DFT results

When the reaction O-H* + CoCp2 → O-Co(C5H5)* + CpH (first ligand exchange) on α-cristobalite SiO<sub>2</sub>(101) with 4.9 Q3 silanols (single Si-OH) per nm² (A = 1.63 nm² per surface cell) is calculated with HSE06-D3(BJ)//r2SCAN+rVV10 (remark: not checked against measurements; its electronic state is in doubt), the reaction energy (from the separated reactants to the separated products) is 0.35 eV, the reaction energy (from the separated reactants to the separated products, at the best site found) is -0.01 eV and the desorption energy of the gaseous product is 0.61 eV. We ran r2SCAN+rVV10 on the etch step (*N)3SiF + CHF3(g) → (*N)2SiF2 + *N(CHF2) (CHF3 breaking the Si-N back bond) on amorphous Si<sub>3</sub>N<sub>4</sub> with surface concentrations [F] = 4.3 nm⁻² and [NH] = 4.3 nm⁻² (Si site with initial bond lengths Si-F 1.58 Å and Si-N 1.73, 1.77, 1.80 Å, breaking the 1.73 Å bond, 1.16 nm² cell) (remark: not checked against measurements; its edge-sharing tetrahedra may be unusually reactive; one patch of a glass that a learned potential made; one site of one small amorphous model; the surface is metastable, as it has a lower form) and found that its reaction energy (from the separated reactants to the product) is 0.59 eV. We ran rev-vdW-DF2 on dissociation of adsorbed Si<sub>2</sub>H<sub>6</sub> into 2 adsorbed SiH<sub>3</sub> on Mo(110) at an O precoverage of 10.7 nm⁻² (in-plane cell area 1.12 nm²) (remark: not checked against measurements; the layer rearranges into a higher form than its reference, and a lower one may exist; an adsorbate has partly split; an adsorbed state may be short-lived; it may split as it lands; the layer has a lower arrangement that the search missed) and found that its reaction energy (each species adsorbed separately) is -1.53 eV. We ran RPBE//r2SCAN+rVV10 on the reaction Mo(MeCp)(CO)2(NO) → Mo(MeCp)(CO)(NO)* + CO* (Mo(MeCp)(CO)2(NO) = dicarbonyl(methylcyclopentadienyl)(nitrosyl)molybdenum) on bare Ru(0001) (1.01 nm² cell) (remark: not checked against measurements) and found that its reaction energy (from the separated reactants to the adsorbed products, with the surface annealed) is -2.20 eV.